First-principles data

ZnF2 surface with (110) orientation, reaction Zn(NH3)* + NH3(g) → Zn(NH3)2* at a top Zn atom (originally bonded to 5 F), 1.65 nm² cell
functional: rev-vdW-DF2//r2SCAN+rVV10
remark: not checked against measurements; a state may be metastable
reaction energy for uptake of the ligand: -0.38 eV

amorphous HfF4 (a-HfF4), reaction Hf* + F* + Ga(NMe2)3(g) → Hf(NMe2)* + GaF(NMe2)2(g) at a top Hf atom (originally bonded to 6 F), 1.39 nm² cell
functional: ωB97M-V//r2SCAN+rVV10
remark: not checked against measurements; one site of one small amorphous model
reaction energy for uptake of the ligand: 0.08 eV

amorphous HfO2 with 6.7 F per nm², reaction Hf(CH3)* + F* + CH4(g) → Hf(CH3)2* + HF(g) at a top Hf atom (originally bonded to 5 F and 1 O), 1.19 nm² cell
functional: HSE06-D3(BJ)//r2SCAN+rVV10
remark: not checked against measurements; a state may be metastable; one patch of a glass that a learned potential made; the surface is metastable, as it has a lower form
reaction energy for uptake of the ligand: 2.57 eV

α-AlF3(01-12) with one added AlF3 unit, reaction Al(py)* + pyridine(g) → Al(py)2* (py = pyridine) at the added Al atom (originally bonded to 5 F), 1.92 nm² cell
functional: r2SCAN+rVV10
remark: not checked against measurements; a state may be metastable; crowded by its periodic images
reaction energy for uptake of the ligand: -1.79 eV

fluorinated β-phase Ga2O3(010) with 11.6 F per square nanometre, reaction Ga* + DME(g) → Ga(DME)* (DME = 1,2-dimethoxyethane) at a top Ga atom (originally bonded to 3 F and 2 O), 1.37 nm² cell
functional: HSE06-D3(BJ)//r2SCAN+rVV10
remark: not checked against measurements; the surface is metastable, as it has a lower form
reaction energy for uptake of the ligand: -1.87 eV

amorphous SiO2 with 4.1 F/nm², reaction Si* + F* + HBr(g) → SiBr* + HF(g) at a top Si atom (originally bonded to 3 O and 1 F), 1.45 nm² cell
functional: r2SCAN+rVV10
remark: not checked against measurements; one patch of a glass that a learned potential made
reaction energy for uptake of the ligand: 0.66 eV

clean (101) surface of anatase TiO2, reaction Ti(OCH3)* + CH3OH(g) → Ti(OCH3)2* + H* (on O) at a top Ti atom (originally bonded to 5 O), 1.55 nm² cell
functional: r2SCAN+rVV10
remark: not checked against measurements
reaction energy for uptake of the ligand: -1.32 eV

clean w-ZnO(10-10), reaction ZnCl2(NMe3)* + NMe3(g) → ZnCl2(NMe3)2* at a top Zn atom (originally bonded to 3 O), 1.34 nm² cell
functional: r2SCAN+rVV10
remark: not checked against measurements; a state may be metastable
reaction energy for uptake of the ligand: -0.61 eV

bare (110) surface of rutile SnO2, reaction Sn(acnac)* + Hacnac(g) → Sn(acnac)2* + H* (on O) (acnac = 4-iminopent-2-en-2-olate) at a top Sn atom (originally bonded to 5 O), 1.29 nm² cell
functional: RPBE//r2SCAN+rVV10
remark: not checked against measurements; a state may be metastable; sensitive to the slab's thickness
reaction energy for uptake of the ligand: 1.08 eV

bare m-HfO2(-111) surface, reaction Hf(CF3COO)2* + CF3COOH(g) → Hf(CF3COO)3* + H* (on O) at a top Hf atom (originally bonded to 6 O), 1.31 nm² cell
functional: rev-vdW-DF2//r2SCAN+rVV10
remark: not checked against measurements; a state may be metastable
reaction energy for uptake of the ligand: -1.93 eV

CoCl2 surface with (10-14) orientation, reaction Co(py)* + pyridine(g) → Co(py)2* (py = pyridine) at a top Co atom (originally bonded to 5 Cl), 1.49 nm² cell
functional: r2SCAN+rVV10
remark: not checked against measurements
reaction energy for uptake of the ligand: -0.47 eV

LaCl3 surface with (10-10) orientation, reaction La(PMe3)* + PMe3(g) → La(PMe3)2* at a top La atom (originally bonded to 8 Cl), 1.96 nm² cell
functional: ωB97M-V//r2SCAN+rVV10
remark: not checked against measurements; a state may be metastable
reaction energy for uptake of the ligand: 0.21 eV